Calculated properties

Crystal	Symmetry	System	Method	Remark	Result
amorphous multicomponent oxide with In, Ga and Zn cations in a mole ratio of 3:1:2	-	In atom (bonded to 4 O and 1 H; to 5 O without the defect; 1.94 Å from the defect) at an O vacancy holding one H (charge +1; as H on metal; the missing O was bonded to 3 In and 1 Ga; nearest metals In at 2.0 Å, In at 2.2 Å, In at 2.3 Å, Ga at 2.8 Å and Zn at 3.2 Å)	r2SCAN	not checked against measurements; a learned potential made the glass; without the cell's charged background, about 0.2 eV higher per unit of positive charge; with the core hole its sign may differ	initial-state In 1s binding-energy shift (relative to its element's mean in the defect-free film) 0.49 eV; initial-state In 1s binding-energy shift (relative to the same atom without the defect) 0.24 eV
Si₃H₈* → SiH₃SiHSiH₃* + H* on Si-terminated CoSi₂(111) with 16.1 Si/nm² preadsorbed	-	periodic surface cell of 1.12 square nanometres	rev-vdW-DF2	not checked against measurements	reaction energy (each species adsorbed separately) -0.98 eV
dissociation of adsorbed cyclo[CH(SiH₃)CHCHCHCH] into adsorbed Cp and SiH₃ on the Si-terminated TiSi(210) surface (lattice parameters b < c < a)	-	-	harmonic transition-state theory on optB88-vdW//rev-vdW-DF2	the same calculation in rev-vdW-DF2 missed its lab check on barriers	log10 of the forward rate constant in s⁻¹ (200 °C) 9.5; log10 of the forward rate constant in s⁻¹ (300 °C) 10.2; log10 of the forward rate constant in s⁻¹ (400 °C) 10.7; log10 of the backward rate constant in s⁻¹ (300 °C, per site at unit coverages) 4.8; log10 of the reaction probability per collision from the gas (300 °C) 0.0
single-layer MoSe₂ capped with one H-MoSTe layer (S-Mo-Te, Te outermost) in AbA-BaB stacking order	-	site letters run upward, cations lowercase and anions uppercase, layers constrained to equal in-plane lattice constants	rev-vdW-DF2	not checked against measurements	valence band maximum relative to the vacuum above -3.947 eV; conduction band minimum relative to the vacuum above -3.531 eV
gas-phase dissociative electron attachment e⁻ + SiI(OMe) → SiI + OCH3⁻	-	-	r2SCAN-D4//ωB97X-D3(BJ)	not checked against measurements	thermochemical threshold energy at 0 K 3.02 eV
F-covered Re(0001) (8.6 F atoms per nm² on the terrace)	-	etch step *ReF5 + *F → ReF6(g) (the Re is an adatom, and takes F from the terrace), in-plane supercell area: 1.05 nm2	r2SCAN+rVV10	-	Re-F distance at the transition state (a bond that the reaction forms) 2.32 Å; Re-F distance at the transition state (a bond that the reaction breaks, shortest of 3) 2.09 Å; Re-F distance at the transition state (a bond that the reaction breaks, longest of 3) 3.95 Å; lower bound on the transition state's imaginary frequency 115 cm-1
MFM capacitor at 0 V (ferroelectric: tetragonal P4mm BaTiO₃ (001), both electrodes: Pd (001))	-	16 cation planes thick, ending in TiO2 below and BaO above, fcc Pd strained to fit the film, abrupt single-domain model, polarized toward the top interface	PBEsol with a finer k-mesh on r2SCAN+rVV10 geometries	the same calculation in HSE06 missed its lab check	electron barrier (interface that the polarization points away from) 0.43 eV; electron barrier (interface that the polarization points toward) 0.61 eV; hole barrier (interface that the polarization points away from) 1.40 eV; hole barrier (interface that the polarization points toward) 1.22 eV
reaction Ir(cyclo[CH2CHCHCHCHCH])(EtCp)* → Ir(EtCp)* + cyclo[CH2CHCHCHCHCH]* on Ir(111)	-	-	harmonic transition-state theory on r2SCAN+rVV10//rev-vdW-DF2	the same calculation in rev-vdW-DF2 missed its lab check on barriers	log10 of the forward rate constant in s⁻¹ (200 °C) 6.7; log10 of the forward rate constant in s⁻¹ (300 °C) 7.8; log10 of the forward rate constant in s⁻¹ (400 °C) 8.6; log10 of the backward rate constant in s⁻¹ (300 °C, per site at unit coverages) -2.2
V_O in amorphous In-Ga-Zn-O (In:Ga:Zn = 1:1:2 at. ratio)	-	sample #7, 162 atoms	HSE06 (relaxed in HSE06)	a learned potential made the glass; not checked against measurements; corrected for the glass's own relaxation	long-range migration barrier from the deepest site (charge +2) 1.48 eV
Ta at the (11-22)[1-100] symmetric tilt grain boundary in hcp Ru	-	substituting for Ru, 4.23 solute atoms per nm²	LAK + Landauer transport	the same calculation in r2SCAN missed its lab check on pure metals' clean boundaries; may not be converged	specific resistance added to the clean boundary's 0.183 fΩ m²; specific resistance 0.577 fΩ m²; mean electron reflection probability 49.3 %; Landauer conductance per area 0.8544 ×10¹⁵ S/m²
alpha-silicon nitride	-	Ta replacing Si, Wyckoff position 6c, coordinated by 4 N at an average distance of 1.74 Å, most favourable growth conditions, Δμ_Ta = -1.67 eV and Δμ_Si = -1.6 eV relative to the elemental phases	r2SCAN with HSE06 band edges	an unsure finite-size correction; not checked against measurements	formation energy with Fermi level at valence band top (charge -3) 18.24 eV; formation energy with Fermi level at valence band top (charge -4) 24.20 eV; formation energy with Fermi level at valence band top (charge -5) 30.73 eV
monoclinic hafnia	-	Y replacing Hf, overall spin moment 2 μB when the defect charge is +1, 1 μB when it is 0	DD-r2SCAN	the same atoms are lower as another defect; the host also self-traps holes; such values missed their lab check	vertical photoionization energy (hole release from charge +1) 1.92 eV
F-covered Mo(100) at a coverage of 30.3 F atoms/nm², starting from the clean surface	-	in-plane supercell area: 0.79 nm2	r2SCAN+rVV10	a rebuilt layer, which a real surface needn't reach; from a provisional projection; its electronic state is in doubt; r2SCAN+rVV10's magnetism here may be an artefact	mean F-Mo ICOHP (added F bonded to 2 Mo) -3.01 eV; mean F-Mo bond order ICOBI (added F bonded to 2 Mo) 0.34
Mo(NtBu)2(NMe2)2 adsorbed on hydroxylated α-Al2O3(0001), with 15.3 bridging OH per nm²	-	coverage 0.73 per nm², intact	HSE06-D3//r2SCAN+rVV10	not checked against measurements	adsorption energy (negative if bound) -1.21 eV
gaseous B(OiPr)2	-	name: diisopropoxoboron	binary-encounter-Bethe (BEB) theory on Hartree-Fock orbitals with an ωB97M-V threshold	not checked against measurements	total electron-impact ionization cross section at 50 eV 18.2 Å²; total electron-impact ionization cross section at 70 eV 19.8 Å²; total electron-impact ionization cross section at 100 eV 19.6 Å²; total electron-impact ionization cross section at 200 eV 15.9 Å²; total electron-impact ionization cross section at 500 eV 9.52 Å²; total electron-impact ionization cross section at 1000 eV 5.81 Å²
AlTiCu₂	Fm3̄m	-	RPBE + Boltzmann transport with electron-phonon scattering	the same calculation in r2SCAN missed its lab check on Hall coefficients for a constant mean free path	ordinary weak-field Hall coefficient at 295 K (negative if electron-like) -2.23 ×10⁻¹⁰ m³/C; phonon-limited Hall mobility at 295 K 13 cm²/(V s)
zincblende SiGe	-	C in an interstitial position, an ordered alloy, charge -1, Cs symmetry, atom: the defect's C, with 2 Si and 1 Ge as neighbours	r2SCAN	-	on-site force constant (stiffest axis, with all other atoms held) 39.0 eV/Å²; on-site force constant (middle axis, with all other atoms held) 20.7 eV/Å²; on-site force constant (softest axis, with all other atoms held) 1.30 eV/Å²
the reaction Al(CH3CH(CH3)O)Cl* → AlCl* + CH3CH(CH3)O* on Al-terminated Al3Ti(110)	-	-	RPBE//rev-vdW-DF2	the saddle has no imaginary mode on a rigid slab	activation barrier from the adsorbed reactant 0.73 eV
initially clean GaN(101̄0) with 4.1 nm⁻² of N replaced, each by 3 Cl	-	in-plane supercell area: 0.99 nm2	r2SCAN+rVV10	a rebuilt layer, which a real surface needn't reach	number of broken back bonds in the cell 2
reaction Mo(C₆H₆)* → Mo* + C₆H₆* on Si-terminated Mo₃Si(110)	-	-	r2SCAN+rVV10//rev-vdW-DF2	this method puts whole depositions too far uphill	reaction energy (each species adsorbed separately) 1.96 eV
gaseous WF4	-	name: tungsten tetrafluoride	ωB97M-V//ωB97X-D3(BJ)	-	change in the cation's energy on relaxing from the neutral's geometry -0.99 eV; change in the anion's energy on relaxing from the neutral's geometry -0.59 eV
InGaZnO₄ in the amorphous state	-	O atom (bonded to 2 In, 1 Ga and 1 Zn; 3.44 Å from the defect) at interstitial H (charge +1; as a hydroxyl; nearest metals Zn at 2.4 Å, Ga at 2.5 Å, In at 2.8 Å, In at 2.9 Å and Zn at 2.9 Å)	LAK on r2SCAN geometries	such values missed their lab check; a learned potential made the glass; includes a lasting rearrangement of the glass	quadrupole coupling C_Q of ¹⁷O 1.58 MHz
CH₃C(CH)NC* + O* → CH₃C(C)NC* + OH* step on the (111) surface of Ni	-	-	r2SCAN+rVV10//rev-vdW-DF2	the same calculation in rev-vdW-DF2 missed its lab check	activation barrier from the separately adsorbed reactants 1.20 eV
the aqueous cleavage of the Al-N bond of Al(OH)2(H2O)-NHAl(OH)2(H2O) (a cluster model of AlN) by acid hydrolysis with H3O⁺	-	3 further explicit waters, etchant at 1 mol/L, hydrolysis	r2SCAN-D4/SMD//B3LYP-D4	this method missed its lab check; the change with temperature is unreliable; the metal has fewer neighbors than in many solids, so may react far more easily than its film; the metal may hold too few waters; ωB97M-V's barriers on metals are below measured ones; forms with a further bridge, which can be much lower, were left out	log10 of the Eyring rate per bond in s⁻¹ (80 °C, 1 mol/L of etchant) 4.2; log10 of the Eyring rate per bond in s⁻¹ (160 °C, 1 mol/L of etchant) 6.0
isolated Y⁰–Nb⁰ atom pair	-	for the lowest state found, signed by the polarity of the niobium end	scalar-relativistic r2SCAN	-	dipole moment (1.4 Å apart) -0.23 D; dipole moment (1.5 Å apart) -0.55 D; dipole moment (1.6 Å apart) -0.91 D; dipole moment (1.8 Å apart) -1.64 D; dipole moment (2 Å apart) -2.04 D; dipole moment (2.2 Å apart) -1.98 D
SiOCH model surface of methylated a-SiO₂ (2.8 Si-CH₃/nm², 1.4 OH/nm²)	-	(tert-butylimido)tris(dimethylamido)tantalum adsorbed, 1.45 nm² periodic slab model	transition-state theory on ωB97M-V//r2SCAN+rVV10	not checked against measurements; one patch of a glass that a learned potential made; the slab may have a lower form	Arrhenius activation energy of molecular desorption (250 °C) 1.09 eV; log10 of the rate constant of molecular desorption in s⁻¹ (150 °C) 9.0; log10 of the rate constant of molecular desorption in s⁻¹ (250 °C) 11.5
aqueous cleavage of the Si-Si bond of SiH3-SiH3 (a cluster model of silicon) by HO2⁻ (keeping its O-O bond)	-	associative pathway, 3 additional explicit waters, etchant concentration 1 mol/L	r2SCAN-D4/SMD//B3LYP-D4	this method missed its lab check	Gibbs energy barrier at 25 °C (largest rise from the reactants or any minimum reached first) 59.9 kJ/mol; log10 of the Eyring rate per bond in s⁻¹ (25 °C, 1 mol/L of etchant) 2.3
Hf₀.₅Zr₀.₅O₂:(Sc,Nb) in the polar Pca2₁ phase, on 12.5% and 12.5% of cation sites respectively	-	zero stress, one Hf₁₂Zr₁₂Sc₄Nb₄O₆₄ SQS supercell, coherent switching, oxygen moving across the cation planes, Pbcm pathway	LDA	the same calculation in r2SCAN+rVV10 missed its lab check; real films switch at far lower fields	intrinsic coercive field from the path's steepest slope (forward) 16.7 MV/cm; intrinsic coercive field from the path's steepest slope (backward) 16.2 MV/cm
the reaction Al(acac)Cl2* → Al(acac)Cl* + Cl* on Al/Co-terminated CoAl(110)	-	acac: acetylacetonate	RPBE//rev-vdW-DF2	the saddle has no imaginary mode on a rigid slab	energy of the transition state relative to the gas-phase reactant 0.63 eV
TaI₄ adspecies on the Al termination of Al₃Ta(110)	-	-	rev-vdW-DF2	this method missed its lab check on binding energies	harmonic free energy of adsorption at 10 Pa (200 °C) -2.15 eV; harmonic free energy of adsorption at 10 Pa (300 °C) -1.86 eV; harmonic free energy of adsorption at 10 Pa (400 °C) -1.58 eV
the aqueous cleavage of the Si-N bond of Si(NH2)(OH)2-N(SiH3)2 (a cluster model of silicon nitride) by acid hydrolysis with H3O⁺	-	3 further explicit waters, etchant at 1 mol/L, associative path	PBE0-D3(BJ)/SMD//B3LYP-D4	this method missed its lab check; in ωB97M-V/SMD it lies below a neighboring minimum, so is no barrier from that side	Gibbs energy of the second transition state relative to the separated reactants (H transfer, 25 °C) 1.4 kJ/mol
GB diffusion of Ta in fcc Cu, Σ9 (221)[11̄0] symmetric tilt boundary	-	-	PBEsol	the same calculation in r2SCAN missed its lab check	migration barrier of the pair of substitutional Ta and a vacancy on Cu sites (along [1-10]) 1.13 eV; migration barrier of the pair of substitutional Ta and a vacancy on Cu sites (along [11-4]) 1.33 eV